formula, case, functional, conduction band minimum below the vacuum level [eV]
1T-Sc2CCl2, "2D form, N = 2 layers", r2SCAN+rVV10, 5.03